DFT results

Crystal & System & Functional & Remark & Result \\
\hline
amorphous In-Ga-Zn oxide (In:Ga:Zn = 4:2:3) & O atom (bonded to 1 In and 2 Ga; 2.62 Å from the defect) at an O vacancy holding one H (charge -1; as H on metal; the missing O was bonded to 2 In and 2 Ga; nearest metals In at 1.5 Å, Zn at 1.7 Å, In at 2.3 Å, Ga at 2.8 Å and Ga at 3.7 Å) & HSE06 on r2SCAN geometries & such values missed their lab check; a learned potential made the glass; metals trap two of the electrons, and in HSE06 such forms are almost never as stable as charge +1; the sign means little, as η is near 1 & electric quadrupole coupling constant C_Q of the O-17 nucleus -4.15 MHz \\
amorphous In-Ga oxide (In:Ga = 1:2) & O atom (bonded to 2 In and 2 Ga; 3.30 Å from the defect) at an O vacancy holding one H (charge +1; as H on metal; the missing O was bonded to 2 In and 1 Ga; nearest metals Ga at 1.9 Å, In at 2.2 Å, In at 2.4 Å, Ga at 3.0 Å and Ga at 3.4 Å) & HSE06 on r2SCAN geometries & such values missed their lab check; a learned potential made the glass & electric quadrupole coupling constant C_Q of the O-17 nucleus 2.40 MHz \\
InGaZnO$_4$ (amorphous, quench rate = 270 K/ps) & O atom (bonded to 3 Ga and 1 Zn; to 2 Ga and 1 Zn without the defect; 3.66 Å from the defect) at interstitial H (charge -1; as a hydroxyl; nearest metals Zn at 2.3 Å, In at 2.5 Å, In at 2.6 Å, In at 2.7 Å and In at 2.9 Å) & DFT (r2SCAN) & such values missed their lab check; a learned potential made the glass; metals trap two of the electrons, and in HSE06 such forms are almost never as stable as charge +1 & electric quadrupole coupling constant C_Q of the O-17 nucleus 2.57 MHz; electric-field-gradient (EFG) asymmetry η 0.69 \\
amorphous InZnO_x (In/Zn = 1/3) & O atom (bonded to 4 Zn; 2.91 Å from the defect) at interstitial H (charge -1; as a hydroxyl; nearest metals Zn at 2.2 Å, Zn at 2.3 Å, Zn at 2.4 Å, Zn at 2.6 Å and In at 2.8 Å) & LAK on r2SCAN geometries & such values missed their lab check; a learned potential made the glass; it may ionize in a larger cell; metals trap two of the electrons, and in HSE06 such forms are almost never as stable as charge +1 & electric quadrupole coupling constant C_Q of the O-17 nucleus -2.47 MHz \\
amorphous InGaO_x (In/Ga = 3/1) & O atom (bonded to 2 In and 1 Ga; 3.29 Å from the defect) at an O vacancy (charge 0; the missing O was bonded to 1 In and 2 Ga; nearest metals Ga at 2.0 Å, In at 2.0 Å, Ga at 2.7 Å, Ga at 3.2 Å and In at 3.5 Å) & LAK on r2SCAN geometries & such values missed their lab check; a learned potential made the glass & electric quadrupole coupling constant C_Q of the O-17 nucleus 5.79 MHz \\
amorphous In-Ga-Zn oxide (In:Ga:Zn = 1:1:2) & O atom (bonded to 1 In, 1 Ga and 1 Zn; 3.82 Å from the defect) at interstitial H (charge +1; as a hydroxyl; nearest metals In at 2.5 Å, Zn at 2.5 Å, In at 2.7 Å, In at 2.7 Å and Zn at 2.7 Å) & HSE06 on r2SCAN geometries & such values missed their lab check; a learned potential made the glass & electric quadrupole coupling constant C_Q of the O-17 nucleus 5.56 MHz \\
amorphous In-Ga-Zn oxide (In:Ga:Zn = 3:1:2) & O atom (bonded to 3 In and 1 Zn; 3.32 Å from the defect) at interstitial H (charge -1; as a hydroxyl; nearest metals In at 2.7 Å, In at 2.8 Å, In at 2.8 Å, Ga at 2.9 Å and Zn at 3.3 Å) & LAK on r2SCAN geometries & such values missed their lab check; a learned potential made the glass; it may ionize in a larger cell; metals trap two of the electrons, and in HSE06 such forms are almost never as stable as charge +1 & electric quadrupole coupling constant C_Q of the O-17 nucleus 1.79 MHz \\
amorphous GaZnO_x (Ga/Zn = 1/2) & O atom (bonded to 4 Zn; 3.75 Å from the defect) at interstitial H (charge +1; as a hydroxyl; nearest metals Zn at 2.3 Å, Zn at 2.4 Å, Ga at 2.5 Å, Zn at 2.5 Å and Zn at 2.6 Å) & LAK on r2SCAN geometries & such values missed their lab check; a learned potential made the glass & electric quadrupole coupling constant C_Q of the O-17 nucleus 4.26 MHz \\
amorphous GaZnO_x (Ga/Zn = 5/1) & O atom (bonded to 3 Ga; to 3 Ga and 1 Zn without the defect; 2.75 Å from the defect) at an O vacancy holding one H (charge -1; as H on metal; the missing O was bonded to 3 Ga; nearest metals Ga at 1.6 Å, Ga at 1.8 Å, Ga at 2.1 Å, Ga at 3.4 Å and Ga at 3.4 Å) & DFT (r2SCAN) & such values missed their lab check; a learned potential made the glass; metals trap two of the electrons, and in HSE06 such forms are almost never as stable as charge +1 & electric quadrupole coupling constant C_Q of the O-17 nucleus 3.32 MHz; electric-field-gradient (EFG) asymmetry η 0.59 \\
amorphous 1:3:2 indium-gallium-zinc oxide & O atom (bonded to 2 In and 2 Ga at 1.91 to 2.55 Å), sample 3, generated by quenching, no defect introduced & DFT (r2SCAN) & such values missed their lab check; a learned potential made the glass & electric quadrupole coupling constant C_Q of the O-17 nucleus 3.89 MHz; electric-field-gradient (EFG) asymmetry η 0.73 \\
amorphous In-Ga oxide (In:Ga = 1:1) & O atom (bonded to 1 In and 2 Ga at 1.80 to 2.06 Å), defect-free, quenched sample 4 & LAK on r2SCAN geometries & such values missed their lab check; a learned potential made the glass & electric quadrupole coupling constant C_Q of the O-17 nucleus 4.60 MHz \\
amorphous GaZnO_x (Ga/Zn = 1/1) & O atom (bonded to 2 Ga and 1 Zn; 3.18 Å from the defect) at an O vacancy (charge 0; the missing O was bonded to 2 Ga and 1 Zn; nearest metals Zn at 1.6 Å, Ga at 1.6 Å, Ga at 2.7 Å, Zn at 3.7 Å and Ga at 3.7 Å) & LAK on r2SCAN geometries & such values missed their lab check; a learned potential made the glass & electric quadrupole coupling constant C_Q of the O-17 nucleus 5.23 MHz \\
amorphous GaZnO_x (Ga/Zn = 1/5) & O atom (bonded to 5 Zn; 3.12 Å from the defect) at interstitial H (charge +1; as a hydroxyl; nearest metals Zn at 2.4 Å, Zn at 2.5 Å, Zn at 2.5 Å, Zn at 2.6 Å and Zn at 2.6 Å) & LAK on r2SCAN geometries & such values missed their lab check; a learned potential made the glass & electric quadrupole coupling constant C_Q of the O-17 nucleus -1.97 MHz \\
amorphous 2:3:1 indium-gallium-zinc oxide & O atom (bonded to 1 In, 2 Ga and 1 Zn; 2.49 Å from the defect) at an O vacancy holding one H (charge +1; as H on metal; the missing O was bonded to 1 In and 2 Ga; nearest metals Ga at 1.8 Å, In at 2.2 Å, Ga at 2.9 Å, Ga at 3.4 Å and Ga at 3.6 Å) & DFT (r2SCAN) & such values missed their lab check; a learned potential made the glass; includes a lasting rearrangement of the glass & electric quadrupole coupling constant C_Q of the O-17 nucleus 2.74 MHz; electric-field-gradient (EFG) asymmetry η 0.35 \\
amorphous In-Ga-Zn oxide (In:Ga:Zn = 2:1:1) & O atom (bonded to 2 In, 1 Ga and 1 Zn; 2.71 Å from the defect) at an O vacancy holding one H (charge +1; as H on metal; the missing O was bonded to 1 In, 1 Ga and 1 Zn; nearest metals Ga at 1.7 Å, Zn at 2.1 Å, In at 2.1 Å, In at 3.6 Å and In at 3.8 Å) & DFT (r2SCAN) & such values missed their lab check; a learned potential made the glass & electric quadrupole coupling constant C_Q of the O-17 nucleus -1.66 MHz; electric-field-gradient (EFG) asymmetry η 0.69 \\
amorphous 10:1:1 indium-gallium-zinc oxide & O atom (bonded to 4 In; 3.97 Å from the defect) at interstitial H (charge -1; as a hydroxyl; nearest metals In at 2.4 Å, In at 2.5 Å, In at 2.5 Å, In at 2.6 Å and In at 3.1 Å) & HSE06 on r2SCAN geometries & such values missed their lab check; a learned potential made the glass; it may ionize in a larger cell; metals trap two of the electrons, and in HSE06 such forms are almost never as stable as charge +1; includes a lasting rearrangement of the glass & electric quadrupole coupling constant C_Q of the O-17 nucleus 3.99 MHz \\
amorphous InGaO_x (In/Ga = 1/5) & O atom (bonded to 3 Ga; 3.35 Å from the defect) at interstitial H (charge +1; as a hydroxyl; nearest metals Ga at 2.5 Å, Ga at 2.5 Å, Ga at 2.7 Å, Ga at 2.8 Å and Ga at 3.1 Å) & DFT (r2SCAN) & such values missed their lab check; a learned potential made the glass & electric quadrupole coupling constant C_Q of the O-17 nucleus 4.52 MHz; electric-field-gradient (EFG) asymmetry η 0.65 \\
amorphous 5:1:3 indium-gallium-zinc oxide & O atom (bonded to 4 In at 2.09 to 2.25 Å), sample 1, generated by quenching, no defect introduced & HSE06 on r2SCAN geometries & such values missed their lab check; a learned potential made the glass & electric quadrupole coupling constant C_Q of the O-17 nucleus -1.98 MHz \\
amorphous 2:1:2 indium-gallium-zinc oxide & O atom (bonded to 1 In and 3 Zn; 3.13 Å from the defect) at an O vacancy holding two H (charge +2; as one H on metal and a hydroxyl; the missing O was bonded to 1 In, 1 Ga and 2 Zn; nearest metals Zn at 1.8 Å, Zn at 2.0 Å, Ga at 2.2 Å, In at 2.9 Å and Zn at 3.3 Å) & DFT (r2SCAN) & such values missed their lab check; a learned potential made the glass & electric quadrupole coupling constant C_Q of the O-17 nucleus -1.33 MHz; electric-field-gradient (EFG) asymmetry η 0.81 \\